{"compound": "CdTe (F-43m) with Br on 3.12% of the Te sites (4.5×10²⁰ cm⁻³)", "system": "periodic array of neutral dopants, at the undoped r2SCAN+rVV10 lattice, no spin-orbit coupling", "method": "HSE06 on r2SCAN geometries", "remark": "not checked against measurements", "shift of the valence band edge on doping (aligned at the host's cores) [eV]": -0.066, "spectral weight kept by the valence band edge [%]": 96, "share of the valence band edge on Br [%]": 0.4, "shift of the conduction band edge on doping (aligned at the host's cores) [eV]": -0.152, "spectral weight kept by the conduction band edge [%]": 96, "share of the conduction band edge on Br [%]": 1.2}
{"compound": "substitutional F at a top-layer Al site of the Al-terminated NiAl(100) surface", "method": "RPBE on rescaled rev-vdW-DF2 geometries", "remark": "the same calculation in rev-vdW-DF2 missed its lab check on pure metals; the clean slab may be magnetic; metastable, as the impurity lies over 1 eV lower away from the site", "substitution energy (F taken from gaseous HF minus ½ H2, Al returned to solid Al) [eV]": 1.95}